Calculated properties

## dried a-SiO2 with strained, exposed Si atoms and 1.4 free OH groups per nm², C atom (bonded to 3 H and C) of intact adsorbed BuSH, coverage 0.69 per nm²
r2SCAN+rVV10 results
remark: one small patch, and a learned potential made the glass; the surface is metastable, as it has a lower form
d(C–H): 1.09 angstrom
carbon–carbon bond length: 1.52 angstrom
height above the topmost non-hydrogen atom of the adsorbate-free surface: -0.1 angstrom

## H-terminated Si(100)-(2×1) (one H per dimer atom), C atom (in C13H17HfO; bonded to 3 H and C; 6.1 Å above the adsorbate-free surface's top heavy atom) of the adsorbed product of the step Si-H* + Hf(MeCp)2Me(OMe) → Si-Hf(MeCp)2(OMe)* + CH4, coverage 0.85 per nm²
r2SCAN+rVV10 results
remark: the product may have lower forms
d(C–H): 1.09 angstrom
carbon–carbon bond length: 1.49 angstrom